[transition-state theory on r2SCAN+rVV10] a-SiO2 with an OH site density of 4.1 sites/nm², reaction O-H* + Hf(MeCp)2Me(OMe) → O-Hf(MeCp)2Me* + MeOH (Hf(MeCp)2Me(OMe) = methoxo(methyl)bis(methylcyclopentadienyl)hafnium) at a full inhibitor layer of trimethoxy(propyl)silane (bound by Si(nPr)(OMe)3 + H* → SiC5H13O2* + CH4O; 2.8 per nm²), 1.45 nm² supercell, gas pressure 10 Pa (remark: not checked against measurements; from a constrained structure, not a true saddle; one patch of a glass that a learned potential made; the final products' energy is unknown; the slab has a lower form; with estimated vibrations): log10 of the net rate per site in s⁻¹, ignoring competing reactions (150 °C) = -47.2, log10 of the net rate per site in s⁻¹, ignoring competing reactions (250 °C) = -39.1, log10 of the net rate per site in s⁻¹, ignoring competing reactions (350 °C) = -33.6